Computed values

* ruthenium–antimony neutral-atom pair in isolation, lowest-energy state found, with respect to the isolated atoms: scalar-relativistic r2SCAN (remark: not checked against measurements) interaction potential at an internuclear distance of 1.4 Å 44.99 eV, interaction potential at an internuclear distance of 1.5 Å 28.29 eV, interaction potential at an internuclear distance of 1.6 Å 17.27 eV, interaction potential at an internuclear distance of 1.8 Å 4.985 eV, interaction potential at an internuclear distance of 2 Å -0.102 eV, interaction potential at an internuclear distance of 2.2 Å -1.838 eV
* rock salt AlN with Yb on 16.7% of the cation sites, stress-free, one quasi-random Al40Yb8N48 cell: LDA (remark: the same calculation in r2SCAN+rVV10 missed its lab check) ΔE relative to wurtzite 224.5 meV per formula unit
* gas-phase dissociative ionization e⁻ + Ta(NMe2)2 → Ta(NMe2) + NMe2⁺ + 2 e⁻: B2GP-PLYP-D3(BJ)//ωB97X-D3(BJ) (remark: not checked against measurements; spin-contaminated; a ground state's spin is unsure; the ion is taken intact, though it has a lower isomer) Eth (thermochemical, 0 K) 12.89 eV
* wurtzite AlN alloyed with Ca and Ti at 8.33% and 8.33% of the cation sites, respectively, (0001) film, equibiaxial strain +3%, one SQS realization, cell contents Al40Ca4Ti4N48: r2SCAN+rVV10 average Bader charge per Al atom 2.49 e, average Bader charge per Ca atom 1.44 e, average Bader charge per Ti atom 2.06 e, average Bader charge per N atom -2.37 e
* reaction Ru(Me-amd)* → Ru(CH3NC(CH3)NCH2)* + H* on Ru(10-11), Me-amd: N,N'-dimethylacetamidinate: r2SCAN+rVV10//rev-vdW-DF2 (remark: the same calculation in rev-vdW-DF2 missed its lab check) intrinsic activation energy of the surface step, from the adsorbed reactant 0.66 eV
* amorphous ZrO2 layer between (001)-oriented TiN electrodes, model's 39 N atoms bonded to six Ti in the electrode in a stack: PBEsol on r2SCAN geometries (remark: atoms' shifts narrowly missed their lab check; one small model of the interface; the stack has a lower, rebuilt form) mean N 1s XPS binding-energy shift (initial-state approximation, referenced to the mean line position inside the electrode) 0.06 eV, min. initial-state N 1s BE shift vs. the mean BE inside the electrode -0.06 eV, maximum initial-state ΔEB(N 1s) relative to the mean EB inside the electrode 0.17 eV
* Mo(110) surface with a 1/2 ML (2×1) oxygen overlayer in threefold sites, surface Mo atom (bonded to O and 10 Mo, and to N of the adsorbate; 1.1 Å below the adsorbate-free surface's top heavy atom) beside reacted SiH3(NMe2) (split into C2H8NSi (on Mo and O) and H (on Mo)), areal coverage of 0.89 per square nanometer: r2SCAN+rVV10 (remark: other products may be lower) bond length d(Mo-O) 2.37 Å, d_min(Mo–Mo) 2.53 Å, maximum Mo–Mo bond length 3.29 Å, bond length between surface Mo and adsorbate N 2.63 Å
* an isolated pair of neutral Kr and Ru atoms, lowest electronic state found, head-on collision, by centre-of-mass energy: scalar-relativistic CCSD(T) (remark: not checked against measurements) distance of closest approach at 3000 eV 0.4637 Å
* interstitial O at the coincidence interface of tetragonal MoSi2(110) with Ru(0001), solute coverage 1 atom per 1.24 nm², 7:19 coincidence cell, 4.2° rotation, Ru strained 1.6% and 1.3%: RPBE (remark: not checked against measurements; an idealized interface, with no sites tried inside the Ru) E_seg,min (bulk interstitial reference in MoSi2, negative = bound) -1.30 eV
* clean Pt(111), MoCl5 adsorbed on a full inhibitor layer of (dimethylamino)trimethylsilane (bound by SiMe3(NMe2) → SiC5H14N* + ½ H2; 1.8 per nm²), less one molecule per cell,, surface cell area 1.67 nm²: rev-vdW-DF2//r2SCAN+rVV10 (remark: not checked against measurements; its electronic state is in doubt) adsorption energy of the intact molecule, negative when bound -3.01 eV
* rearranged form of bare C54-TiSi2(001), after adsorbing 15.3 Cl per nm², removal of one surface atom as TiCl3(g), 1.57 nm² supercell: r2SCAN+rVV10 (remark: not checked against measurements; a rebuilt layer, which a real surface needn't reach; an upper bound) energy required for removal at the least strongly held site found, any ligands being taken from the surface 2.20 eV
* reaction AlH3(N(CH3)3)* → AlH3* + N(CH3)3* on Al/Sc-terminated Al3Sc(111) precovered with 16.4 Al per nm², supercell area of 1.16 nm²: rev-vdW-DF2 (remark: this method missed its lab check on clean surfaces' barriers; the surface itself rearranges; the layer rearranges into a lower form than its reference; only an estimate, as no saddle converged) intrinsic activation energy of the surface step, from the adsorbed reactant 0.64 eV, transition-state energy referenced to the vapour-phase reactant -0.62 eV, ETS(covered) − ETS(clean), both relative to the gas phase 0.23 eV
* gas-phase reaction e + ScCl3(AsH3) → AsH3⁺ + ScCl3 + 2e: ωB97M-V//ωB97X-D3(BJ) (remark: not checked against measurements) Eth (thermochemical, 0 K) 10.48 eV
* adsorbed SiIOC(CH3)(CHC(CH3)(O)) on NiSi2(111) with Si termination: optB88-vdW//rev-vdW-DF2 (remark: the same calculation in rev-vdW-DF2 missed its lab check) formation energy relative to CH4(g), H2O(g), SiH4(g), HI(g) and H2(g) 2.09 eV
* surface reaction Ti(CH3CH(CH2)CH3)Br3(ads) → TiBr3(ads) + CH3CH(CH2)CH3(ads) on Al-terminated γ-TiAl(110): harmonic transition-state theory on RPBE//rev-vdW-DF2 log10 k_fwd (s⁻¹) at 200 °C 9.6, log10 k_fwd (s⁻¹) at 300 °C 10.1, log10 k_fwd (s⁻¹) at 400 °C 10.5
* SiClOC(CH3)(CHC(CH3)(O)) adsorbed on Ni/Si-terminated NiSi(111): rev-vdW-DF2 q_Bader(ads) -2.48 e, adsorbate-induced work function change, one adsorbate per 1.16 nm² -0.03 eV, harmonic ν_max of the adsorbate 3059 cm⁻¹